Computed values

According to PBEsol ΔSCF on r2SCAN+rVV10 geometries, a surface O atom (bonded to Ti, and to Ti of the adsorbate; accepting an H bond from O; 0.1 Å above the adsorbate-free surface's top heavy atom) beside the adsorbed product of the step O-H* + Ti(C5Me5)(OMe)3 → O-Ti(C5Me5)(OMe)2* + MeOH on hydroxylated anatase TiO2(001) surface (4.7 terminal OH/nm²) (coverage 0.78 per nm²) (remark: its lab check passed, but had no case like this; the real surface's full reconstruction is left out; the product may have lower forms) has a BE(O 1s) relative to E_vac of the surface prior to adsorption (single-line experimental calibration) of 535.73 eV and an O 1s BE shift from the substrate signal of 0.05 eV.
At the HSE06 ΔSCF on r2SCAN+rVV10 geometries level, an O atom (bonded to H and C, and to La of the surface; donating an H bond to O) of intact adsorbed hexafluoroacetylacetone (enol) on clean hexagonal La2O3(0001) (coverage 0.83 per nm²) (remark: its lab check passed, but had no case like this; a little less sure, as it converged slowly) shows a BE(O 1s) relative to E_vac of the surface prior to adsorption (single-line experimental calibration) of 537.39 eV.
According to r2SCAN ΔSCF on r2SCAN+rVV10 geometries, an O atom (bonded to C, and to Ru of the surface; accepting an H bond from O) of intact adsorbed 2,2,6,6-tetramethyl-3,5-heptanedione (enol) on Ru(0001)-(2×2) with 0.25 ML of O in hcp sites (coverage 0.57 per nm²) (remark: its lab check passed, but had no case like this) has an O 1s core-level binding energy (CLBE, Fermi-level reference, aligned to one measured peak) of 531.28 eV.
At the HSE06 ΔSCF on r2SCAN+rVV10 geometries level, a surface O atom (bonded to H and Si, and to Mg of the adsorbate; donating an H bond to N; level with the adsorbate-free surface's top heavy atom) beside intact adsorbed MgCp2 on β-Si3N4(0001) (6.0 OH/nm², 6.0 NH/nm²) (coverage 0.67 per nm²) (remark: its lab check passed, but had no case like this; the surface is metastable, as it has a lower form) shows a BE(O 1s) relative to E_vac of the surface prior to adsorption (single-line experimental calibration) of 538.00 eV.
At the HSE06 ΔSCF on r2SCAN+rVV10 geometries level, a surface O atom (bonded to 3 Hf, and to Zr of the adsorbate; 1.4 Å below the adsorbate-free surface's top heavy atom) beside the adsorbed product of the step O-H* + Zr(NMe2)4 → O-Zr(NMe2)3* + HNMe2 on hydroxylated (-111) facet of m-HfO2 bearing 2.3 terminal and 2.3 bridging OH groups plus 2.3 adsorbed H2O per nm² (coverage 0.76 per nm²) (remark: its lab check passed, but had no case like this; the product may have lower forms) shows a BE(O 1s) relative to E_vac of the surface prior to adsorption (single-line experimental calibration) of 534.73 eV and an O 1s BE shift from the substrate signal of 0.01 eV.
According to HSE06 ΔSCF on r2SCAN+rVV10 geometries, an O atom (in CH3O3Zn; bonded to 2 O) of the adsorbed product of the step O-ZnMe* + O3 → O-Zn(OOOMe)* (earlier: ZnMe2 binds at O-H and loses Me as CH4) on hydroxylated α-cristobalite SiO2(101) (single silanols, 4.9 OH/nm²) (coverage 0.61 per nm²) (remark: its lab check passed, but had no case like this; the product may have lower forms; less sure, as electrons probably drifted into a level that the hole pulls down) has a BE(O 1s) relative to E_vac of the surface prior to adsorption (single-line experimental calibration) of 540.58 eV and an O 1s BE shift from the substrate signal of 2.63 eV.
At the PBEsol ΔSCF on r2SCAN+rVV10 geometries level, a surface O atom (bonded to 2 Al, and to Si of the adsorbate; 0.1 Å above the adsorbate-free surface's top heavy atom) beside reacted SiH2Cl2 (split into ClH2Si (on O) and Cl (on Al)) on bare amorphous Al2O3 substrate (coverage 0.90 per nm²) (remark: its lab check passed, but had no case like this; one small patch, and a learned potential made the glass; other products may be lower) shows a BE(O 1s) relative to E_vac of the surface prior to adsorption (single-line experimental calibration) of 538.16 eV and an O 1s BE shift from the substrate signal of 1.27 eV.
According to r2SCAN ΔSCF on r2SCAN+rVV10 geometries, a surface O atom (bonded to Si, and to B of the adsorbate; 1.0 Å below the adsorbate-free surface's top heavy atom) beside intact adsorbed BCl3 on a-Si2N2O whose surface holds 1.7 NH2, 3.4 OH and 3.4 NH per nm² (coverage 0.85 per nm²) (remark: its lab check passed, but had no case like this; one small patch, and a learned potential made the glass; the surface is metastable, as it has a lower form; a bond of the surface opens) has a BE(O 1s) relative to E_vac of the surface prior to adsorption (single-line experimental calibration) of 535.99 eV, an O 1s BE shift from the substrate signal of -0.36 eV, an initial-state contribution to the substrate-referenced oxygen 1s binding-energy shift of -0.64 eV and a final-state term of ΔEB(O 1s) relative to the substrate peak of 0.28 eV.
According to r2SCAN ΔSCF on r2SCAN+rVV10 geometries, an O atom (in C4H10AlO; bonded to C and Al, and to Zn of the surface) of the adsorbed product of the step AlMe2(OiPr) → AlMe(OiPr)* + Me* on bare (10-10) facet of hexagonal wurtzite ZnO (coverage 0.75 per nm²) (remark: its lab check passed, but had no case like this; the product may have lower forms) has a BE(O 1s) relative to E_vac of the surface prior to adsorption (single-line experimental calibration) of 536.86 eV, an O 1s BE shift from the substrate signal of 1.39 eV, an initial-state contribution to the substrate-referenced oxygen 1s binding-energy shift of 0.41 eV and a final-state term of ΔEB(O 1s) relative to the substrate peak of 0.98 eV.
According to r2SCAN ΔSCF on r2SCAN+rVV10 geometries, an O atom (in N2O; bonded to N, and to Si of the surface) of reacted N2O (turned into CH3N2O (with CH3 from the slab, on Si)) on fully CH3-functionalized Si(111), one CH3 per top-layer atom (coverage 0.87 per nm²) (remark: other products may be lower) has a BE(O 1s) relative to E_vac of the surface prior to adsorption (single-line experimental calibration) of 536.08 eV.
At the PBEsol ΔSCF on HSE06 geometries level, an added O atom (bonded to 4 Ga at 2.03 to 2.06 Å; 1.6 Å into the GaN from the interface at the Ga face (0001) of GaN) at an N vacancy with added O (charge +1; 1.6 Å into the GaN from the interface at the Ga face (0001) of GaN) in a stack of coherently strained Al0.25Ga0.75N on GaN(0001) (remark: atoms' shifts narrowly missed their lab check; one small model of the interface; the alloy is an ordered stand-in) shows an O 1s BE referenced to the GaN VBM (calibrated to a single experimental peak) of 531.06 eV.
At the r2SCAN ΔSCF on r2SCAN+rVV10 geometries level, a surface O atom (bonded to 2 Ga, and to Al of the adsorbate; 0.2 Å below the adsorbate-free surface's top heavy atom; one of 2 alike) beside reacted AlMe2(OiPr) (split into C4H10AlO (on Ga and O) and CH3 (on Ga)) on bare β-Ga2O3(010) (coverage 0.73 per nm²) (remark: its lab check passed, but had no case like this; the surface is metastable, as it has a lower form; other products may be lower) shows a BE(O 1s) relative to E_vac of the surface prior to adsorption (single-line experimental calibration) of 536.24 eV, an O 1s BE shift from the substrate signal of -0.10 eV, an initial-state contribution to the substrate-referenced oxygen 1s binding-energy shift of -0.37 eV and a final-state term of ΔEB(O 1s) relative to the substrate peak of 0.27 eV.
According to r2SCAN ΔSCF on r2SCAN+rVV10 geometries, a surface O atom (bonded to H and Zr, and to In of the adsorbate; 0.4 Å above the adsorbate-free surface's top heavy atom) beside intact adsorbed InMe3 on hydroxylated monoclinic ZrO2 (-111) facet with 4.5 μ-OH groups per nm² (coverage 0.75 per nm²) (remark: its lab check passed, but had no case like this; a bond of the surface opens) has a BE(O 1s) relative to E_vac of the surface prior to adsorption (single-line experimental calibration) of 536.09 eV, an O 1s BE shift from the substrate signal of 1.43 eV, an initial-state contribution to the substrate-referenced oxygen 1s binding-energy shift of 0.44 eV and a final-state term of ΔEB(O 1s) relative to the substrate peak of 0.99 eV.
At the r2SCAN ΔSCF level, an O atom (bonded to 3 Hf at 2.09 to 2.16 Å and 1 Ti at 2.32 Å; bonded to the added Ti; 4.3 Å into the monoclinic HfO2(010) from the electrode's outer plane) at Ti on Hf's site (3.2 Å into the monoclinic HfO2(010) from the electrode's outer plane) in a stack of Mo(110)–monoclinic HfO2(010)–Mo(110) junction with O added at an areal density of 5.6 nm⁻² (remark: atoms' shifts narrowly missed their lab check; one small model of the interface; the oxide's binding energies are probably too high) shows an O 1s core-electron binding energy (CEBE) from the Fermi level, with one-line calibration to experiment of 530.87 eV.
At the PBEsol ΔSCF on r2SCAN+rVV10 geometries level, a surface O atom (bonded to H and Ta, and to Al of the adsorbate; 0.8 Å below the adsorbate-free surface's top heavy atom; one of 2 alike) beside the adsorbed product of the step O-H* + AlCl3 → O-AlCl2* + HCl on amorphous Ta2O5 bearing 4.7 OH groups per square nanometer (coverage 0.79 per nm²) (remark: its lab check passed, but had no case like this; one small patch, and a learned potential made the glass; the surface is metastable, as it has a lower form; the product may have lower forms) shows a BE(O 1s) relative to E_vac of the surface prior to adsorption (single-line experimental calibration) of 536.88 eV and an O 1s BE shift from the substrate signal of 1.54 eV.
According to PBEsol ΔSCF on r2SCAN+rVV10 geometries, an O atom (bonded to C; one of 4 alike) of intact adsorbed Mo(CO)6 on uncovered (100) face of copper (coverage 0.99 per nm²) (remark: its lab check passed, but had no case like this; at best metastable, as a reacted form is lower) has an O 1s core-level binding energy (CLBE, Fermi-level reference, aligned to one measured peak) of 532.74 eV.